Simulation summary

Within HSE06@PBE, HfZrO4 (P-4m2) is found to have a theoretical widest gap near the Fermi level of 6.301 eV and a theoretical gap between filled and empty levels of 6.301 eV.
GaAl5PAs5 (Pm) was studied in HSE06@PBE, where its theoretical widest gap near the Fermi level equals 1.997 eV and its theoretical gap between filled and empty levels equals 1.997 eV.